When the (311̄) surface plane of monoclinic AlFePa [C2/m, No. 12] (NSP calculation) is calculated with DFT (r2SCAN), the γ_surf is 1.48 J/m^2.

We ran DFT (r2SCAN) on the (100) surface plane of β-Mg₂₄Y₅ and found that its γ_surf is 0.88 J/m^2.

We ran r²SCAN+rVV10 on the (111) surface plane of triclinic CrCd₃Hg₈Te₁₂ [P1, No. 1] and found that its γ_surf is 0.33 J/m^2.

When the (1̄11) surface plane of triclinic In₈CdBi₈Sr₇Ba₈O₄₈ [P1, No. 1] is calculated with DFT (r2SCAN) (remark: may be polar), the γ_surf is 1.18 J/m^2.